Ba center in 6-nm-thick Al₆Ga₁₆In₁₄N₃₆ by HSE06 configuration-coordinate curves, with band edges from PBE+U shifted to HSE06 -> electron capture barrier height 0.119 eV
Ca in 20 nm of Ga17In19N36 by HSE06 configuration-coordinate curves, with band edges from PBE+U shifted to HSE06 -> electron capture barrier height 0.174 eV
Ba in 10 nm of Ga20In16N36 by HSE06 configuration-coordinate curves, with band edges from PBE+U shifted to HSE06 -> electron capture barrier height 0.0226 eV
lithium–oxygen complex in 10 nm thick Ga₁₈In₁₈N₃₆ by HSE06 configuration-coordinate curves, with band edges from PBE+U shifted to HSE06 -> electron capture barrier height 0.0426 eV
Ba center in 10-nm-thick Ga₂₄In₁₂N₃₆ by HSE06 configuration-coordinate curves, with band edges from PBE+U shifted to HSE06 -> electron capture barrier height 0.109 eV
barium–oxygen complex in 4 nm thick Al₁Ga₁₇In₁₈N₃₆ by HSE06 configuration-coordinate curves, with band edges from PBE+U shifted to HSE06 -> electron capture barrier height 0.124 eV
barium–oxygen complex in 10 nm thick Ga₁₇In₁₉N₃₆ by HSE06 configuration-coordinate curves -> electron capture barrier height 0.0853 eV